monoclinic C$_{10}$H$_{10}$Br$_{6}$IN$_{2}$P in C2/m by GW (G0W0@r2SCAN) -> calculated smallest valence-to-conduction band gap at the same k-point 3.105 eV
orthorhombic BaAuO$_{2}$ in Cmmm by SevenNet-0 (machine-learned potential) -> G$_{Hill}$ 22.30 GPa, VRH-averaged elastic modulus E 60.41 GPa, Voigt-Reuss-Hill Poisson ratio ν$_{VRH}$ 0.354, speed of sound (longitudinal, polycrystalline) 3.483 km s⁻¹, polycrystalline shear wave velocity 1.655 km s⁻¹, elastic Debye temperature θ$_{D}$ 208.9 K
cubic Co$_{8}$Mn$_{3}$FeGa$_{4}$ in Pm-3m by hybrid DFT (HSE06) (remark: doubtful: it includes the strain energy of another functional's geometry) -> formation enthalpy -0.16 eV per atom
BaSr2CaS4 in Cmmm, -1% biaxial strain in the (001) plane by PET-OMat-S (machine-learned potential) -> average volume per atom 27.7 Å3/atom
rhombohedral CuAgIrBr$_{6}$ in R3, biaxially strained by -2.4% in the (0001) plane by PBEsol+DMFT -> largest persistent d-electron local moment in the paramagnet 0.000 μB, largest instantaneous d-electron local moment 0.091 μB, quasiparticle mass enhancement 1/Z 1.000
MgNbCu2 in Fm-3m by RPA@PBEsol (remark: doubtful: it includes the strain energy of another functional's geometry) -> formation enthalpy 0.07 eV per atom
Pt2Ni3TiAl6 in Amm2, +1.5% uniaxial strain along [100] by DFT (r2SCAN) -> unit cell dimension a 2.888 Å, b 6.529 Å, c lattice constant 17.14 Å, ρ 7.972 g/cm3, avg. NN distance r$_{NN}$ 2.528 Å, shortest bond length from Pt to its first coordination sphere 2.588 Å
rhombohedral Mo$_{6}$Al$_{7}$ in R-3m by DFT-PBEsol (remark: without LO-TO splitting) -> highest-frequency Γ mode without LO–TO splitting 580 cm⁻¹
orthorhombic TaMoAsP in Imm2 by PBEsol+DMFT -> largest persistent d-electron local moment in the paramagnet 0.091 μB, largest instantaneous d-electron local moment 1.737 μB, quasiparticle mass enhancement 1/Z 1.051
HfPtSSe3 in Cm by rev-vdW-DF2 -> calculated smallest valence-to-conduction band gap at the same k-point 1.026 eV
hexagonal Zr$_{6}$FeSb$_{2}$ in P-62m by AM05 -> average DOS within approximately ±0.2 eV of the Fermi level 1.048 states/eV per atom
trigonal Ti$_{2}$Sn$_{3}$S$_{2}$Se$_{8}$ in P3m1 by r2SCAN+D3(BJ) -> average volume per atom 24.0 Å3/atom